{"compound": "CrPd8", "space_group": "I4/mmm", "method": "DFT (r2SCAN)", "shear modulus μ [GPa]": 46.0, "Young's modulus [GPa]": 127, "Poisson's coefficient ν": 0.38, "ρ_calc [g/cm³]": 11.3, "B [GPa]": 178, "elastic anisotropy index Aᵁ": 1.2}
{"compound": "AgInSc2Te4", "space_group": "Cmcm", "method": "r²SCAN+rVV10", "ε_2^inter(3 eV)": 15, "ε_2^inter(5 eV)": 8.1}
{"compound": "Ag3Cl7Sn", "space_group": "Cm", "method": "r²SCAN+rVV10 shifted to the HSE06 gap", "calculated E_onset − E_g [eV]": 0.17, "photon energy hν at the 10 per micron onset of direct absorption [eV]": 3.40, "direct absorption coefficient at 589 nm [per μm]": 0.00, "limiting efficiency of a 0.5-micrometre-thick solar cell based on the direct absorption spectrum [%]": 10.7}
{"compound": "Ti4In5Al2", "space_group": "P2/m", "method": "DFT (r2SCAN)", "shear modulus μ [GPa]": 60.9, "Young's modulus [GPa]": 149, "Poisson's coefficient ν": 0.23, "ρ_calc [g/cm³]": 6.47, "B [GPa]": 90.1, "elastic anisotropy index Aᵁ": 0.32}
{"compound": "Cr2LaNaO8", "space_group": "I-4m2", "method": "DFT (r2SCAN)", "energy separation between the two highest valence bands [eV]": 0.02}
{"compound": "alpha-AlNaO2", "method": "DFT (r2SCAN)", "stiffness matrix element C11 [GPa]": 354, "stiffness matrix element C12 [GPa]": 98.2, "stiffness matrix element C13 [GPa]": 45.8, "stiffness matrix element C33 [GPa]": 283, "stiffness matrix element C44 [GPa]": 79.3, "stiffness matrix element C14 [GPa]": 1.2}
{"compound": "AsInO4", "space_group": "I41/amd", "method": "DFT (r2SCAN)", "stiffness matrix element C11 [GPa]": 235, "stiffness matrix element C12 [GPa]": 58.1, "stiffness matrix element C13 [GPa]": 122, "stiffness matrix element C33 [GPa]": 367, "stiffness matrix element C44 [GPa]": 65.9, "stiffness matrix element C66 [GPa]": 26.2}
{"compound": "NpO3Sc", "space_group": "Pnma", "method": "DFT (r2SCAN)", "calculated band gap [eV]": 1.69}